Simulation summary

Formula; System; Method; Remark; Ionization potential change ΔI compared with the bare slab (bulk valence band top to vacuum level, both faces averaged) [eV]
antipolar o-ZrO2 (100) film (Pbca, freestanding, 6 cation layers thick); indexed on a 10.1 × 5.3 × 5.1 Å cell, with 2 H2O taken up on each face per 27 Å² cell; HSE06 on r2SCAN+rVV10 geometries; "not checked against measurements; the bare film is only metastable; sensitive to the arrangement of H"; -0.41
substrate-free Hf0.5Zr0.5O2 film with a thickness of 8 cation layers, cut parallel to the (101) plane of the polar Pca21 crystal; polar axis c, Hf and Zr in alternate planes, with 1 × (F⁻ added on the positive face and H⁺ added on the negative face) per 37 Å² cell; r2SCAN+rVV10; "not checked against measurements; the bare film is only metastable; sensitive to the arrangement of H"; -0.09
free-standing (100)-cut membrane of rutile-structured GeO2 (P42/mnm) comprising 6 cationic layers; 2×2 cell, with 3 HF taken up on each face per 51 Å² cell; one-shot HSE06 on r2SCAN+rVV10 orbitals and geometries; "not checked against measurements; sensitive to the arrangement of H"; -0.47